First-principles data

compound, system, theory, remark, shortest Sc-Sc bond length at the antisite atom [Å], "r_min(Sc-Al), measured from the antisite atom [Å]", local magnetic moment (Hirshfeld) on the Sc antisite atom [μ_B], Voronoi volume of the Sc antisite [Å3]
Sc in place of an interfacial Al atom in the Al3Sc(111)/Ti(0001) coincidence cell, "most stable site, one antisite atom per 0.87 nm², matched at 1:4 surface cells, rotated by 0°, Ti strained by -1.6% and -1.6%", r2SCAN meta-GGA, "an idealized interface, with no sites tried inside the Ti", 2.89, 2.90, 0.00, 17.8